Simulation summary

SCAN predicts that TiW2MoSe4Te3S [Pm] (remark: doubtful: it includes the strain energy of another functional's geometry) has an enthalpy of mixing ΔH_mix from the Pm end members W3MoSe4Te3S and Ti3MoSe4Te3S of 20.57 meV/atom.